Calculated properties

V3Ru3Ga2 [R3m], (11-20) surface, 6.3 Å film
functional: PET-OMAD-S (machine-learned potential)
surface energy: 2.3 J/m²

(100) CdZn4S3Se2 surface [I-4m2, No. 119], thickness t = 5.9 Å
functional: DFT (PBEsol)
surface energy: 0.5 J/m²

(110) ZrCu2Ga surface [Fm-3m, No. 225], thickness t = 8.7 Å
functional: HISS
remark: doubtful: it includes the strain energy of another functional's geometry
surface energy: 1.8 J/m²

(001) MgZrRh surface [Pnma, No. 62], thickness t = 16.3 Å
functional: r2SCAN meta-GGA
surface energy: 1.9 J/m²

(100) HfPd2Cu surface [I4/mmm, No. 139], thickness t = 5.9 Å
functional: r2SCAN+SOC
remark: doubtful: it includes the strain energy of another functional's geometry
surface energy: 2.2 J/m²

Fr2HgF2Cl2 [I4/mmm], (100) surface, 12.4 Å film
functional: r2SCAN meta-GGA
surface energy: 0.2 J/m²

(010) GeS2 surface [Fdd2, No. 43], thickness t = 20.7 Å
functional: DFT (PBEsol)
surface energy: 0.3 J/m²

(100) Co3Si surface [Pmmn, No. 59], thickness t = 5.9 Å
functional: DFT (PBEsol)
surface energy: 2.2 J/m²